Computed values

## In2Al6AsSb7 [P3m1]
AM05 results
calculated energy gap between occupied and unoccupied states: 0.063 eV

## rutile stannic oxide [No. 136], Be_Sn defect, sublattice concentration 1/16
r2SCAN results
calculated energy gap between occupied and unoccupied states: 0.393 eV